First-principles data

PET-OMAD-S (machine-learned potential) run on Hf2Ir2BiSb [#115] finished: second-order elastic constant C44 = 55.82 GPa, polycrystalline Poisson's ratio ν (Hill average) = 0.342, longitudinal wave speed c_L in a polycrystal = 4.005 km/s, v_t (polycrystal) = 1.961 km/s, Debye temperature from elastic constants = 237.4 K
GGA-PBEsol run on MoFeCoSi [#216] finished: mean density of states in a window of roughly ±0.2 eV centred on E_F = 0.779 states/eV per atom, mean carrier speed at the Fermi energy = 2.663 10⁵ m/s, spin polarization near E_F = 30.91 %, Voigt–Reuss–Hill shear modulus = 78.46 GPa, polycrystalline Young's modulus (Hill) = 213.8 GPa, second-order elastic constant C11 = 323.0 GPa
SevenNet-0 (machine-learned potential) run on VNi6Bi [#123], biaxially strained by -3% in the (001) plane, cell otherwise fixed finished: lowest ω_opt(Γ) (< 0 if imaginary) = 84.51 cm⁻¹
GGA-PBEsol run on YTiN2 [#166] finished: Debye temperature from elastic constants = 751.4 K